Calculated properties

Q: What does PET-MAD-S 1.6 (machine-learned potential) give for the (11-20) surface of Nb2CN (space group P-3m1) (10.5 Å film)?
A: The surface energy is 3.13 J/m2.

Task: estimate the PBE+D3(BJ) result for a neutral Zr vacancy in Hf2ZrS5Te (space group P3m1) (36-atom cell).
Answer: mean outward shift of the defect site's first shell of neighbours -0.035 Å and largest shift of a host atom 1.535 Å